Hg2CuTi-type Ti2FeGa (+2.4% uniaxial strain along [111]) was studied in SCAN, where its mean density of states in a window of roughly ±0.2 eV centred on E_F equals 1.579 states/eV per atom and its average Fermi velocity equals 1.502 10⁵ m/s.

Au2AsSe (R-3m) (on the lattice of Au2SbSe) was studied in DFT (PBEsol), where its mean density of states in a window of roughly ±0.2 eV centred on E_F equals 0.506 states/eV per atom and its average Fermi velocity equals 7.671 10⁵ m/s.

TaRhNi4 (F-43m) (-1% biaxial strain in the (111) plane) was studied in DFT (r2SCAN), where its mean density of states in a window of roughly ±0.2 eV centred on E_F equals 1.008 states/eV per atom, its E(ε) − E(0) equals 3.478 meV per atom and its mean in-plane stress σ_∥ (positive = tensile) equals -4.829 GPa.

TiAu4 (I4/m) (+1.5% uniaxial strain along [100], other dimensions held) was studied in MS-B86bl, where its mean density of states in a window of roughly ±0.2 eV centred on E_F equals 0.596 states/eV per atom.

Zr5S4 (I4/m) was studied in DFT (r2SCAN), where its mean density of states in a window of roughly ±0.2 eV centred on E_F equals 0.694 states/eV per atom.

Within DFT (r2SCAN), FeIr6Cu (P4/mmm) (-3.6% uniaxial strain along [110]) is found to have a mean density of states in a window of roughly ±0.2 eV centred on E_F of 0.993 states/eV per atom, a spin polarization around the Fermi energy of 2.95 %, a maximum local spin moment of 3.195 Bohr magnetons, an E(ε) − E(0) of 23.96 meV per atom and a uniaxial stress (tension positive) of -16.14 GPa.

Within hybrid DFT (HSE06), MgHg3S2Se2 (R-3m) (on the lattice of MgPb3S2Se2) is found to have a mean density of states in a window of roughly ±0.2 eV centred on E_F of 0.308 states/eV per atom.

MnFe3 (P63/mmc) was studied in DFT (r2SCAN), where its mean density of states in a window of roughly ±0.2 eV centred on E_F equals 0.667 states/eV per atom, its spin polarization around the Fermi energy equals -58.85 % and its maximum local spin moment equals 3.793 Bohr magnetons.

Within HISS, MnFe5Ga4 (P4/mmm) (remark: doubtful: it relaxed to a cell whose proportions differ from the given one's by over 8%) is found to have a mean density of states in a window of roughly ±0.2 eV centred on E_F of 0.198 states/eV per atom, a spin polarization around the Fermi energy of 12.01 % and a maximum local spin moment of 4.193 Bohr magnetons.

Within OFR2, TiCo4Pt (F-43m) (-1% biaxial strain in the (111) plane) (remark: doubtful) is found to have a mean density of states in a window of roughly ±0.2 eV centred on E_F of 1.332 states/eV per atom, a spin polarization around the Fermi energy of -71.44 % and a maximum local spin moment of 1.527 Bohr magnetons.

Within OFR2, Hf5Zn3 (P4/mmm) (-2% biaxial strain in the (001) plane) is found to have a mean density of states in a window of roughly ±0.2 eV centred on E_F of 0.608 states/eV per atom.

Within HSE12s, L12 Pt3Sn (Pm-3m) (-1% uniaxial strain along [111]) is found to have a mean density of states in a window of roughly ±0.2 eV centred on E_F of 0.226 states/eV per atom, an average Fermi velocity of 3.982 10⁵ m/s, an E(ε) − E(0) of 1.270 meV per atom and a uniaxial stress (tension positive) of -2.510 GPa.

LaLu5IrSe2 (Amm2) was studied in DFT (r2SCAN), where its mean density of states in a window of roughly ±0.2 eV centred on E_F equals 0.704 states/eV per atom.

BaYPdNiO5 (P4mm) (at 2.5 GPa) was studied in DFT (PBEsol), where its mean density of states in a window of roughly ±0.2 eV centred on E_F equals 0.281 states/eV per atom.

VCd3 (Pm-3m) (-1% uniaxial strain along [110]) was studied in PBEsol+SOC (remark: not the ground state), where its mean density of states in a window of roughly ±0.2 eV centred on E_F equals 0.878 states/eV per atom, its maximum local spin moment equals 2.397 Bohr magnetons and its maximum magnitude of the site-projected orbital moment equals 0.084 Bohr magnetons.

NbSn2S5Se (P3m1) was studied in TM, where its mean density of states in a window of roughly ±0.2 eV centred on E_F equals 0.272 states/eV per atom.